r2SCAN molecular dynamics predicts that the recoil ejection of Mo from the surface of Mo(110), with half a layer of O in threefold hollows (2×1) (kick along the outward normal to the Mo atom, which has 10 Mo-Mo and 1 Mo-O bonds to the surface and lies 1.20 Å below the highest atom, 1.12 nm² cell at 0 K, one trajectory after a recoil of 9.246 eV) has an instantaneous restoring force experienced by Mo at time 122.28 fs of 1.76 eV/Å, an instantaneous restoring force experienced by Mo at time 161.28 fs of 0.67 eV/Å, an instantaneous restoring force experienced by Mo at time 206.28 fs of 0.27 eV/Å and an instantaneous restoring force experienced by Mo at time 260.28 fs of 0.16 eV/Å.